First-principles data

When trigonal LiNbO₃ (at 8 GPa) is calculated with PET-OMAD-S (machine-learned potential), the Hill shear modulus is 69.73 GPa, the modulus of elasticity (Hill average) is 180.2 GPa, the elastic stiffness constant C11 is 229.8 GPa, the elastic stiffness constant C12 is 79.92 GPa, the elastic stiffness constant C13 is 110.9 GPa and the elastic stiffness constant C33 is 244.4 GPa. Experiment gives LiNbO3 (R3c) at ambient pressure a Young's modulus of 170 GPa, a C11 of 202 GPa (single crystal, 298 K), a C12 of 55 GPa (single crystal, 298 K), a C13 of 75 GPa (single crystal, constant field) and a C33 of 242.4 GPa (single crystal, constant electric field). Experiment gives LiNbO3 (trigonal, R3c) at ambient pressure a shear modulus of 66.2 GPa (single crystal, 293 K, Hill average of single-crystal constants, adiabatic, resonance).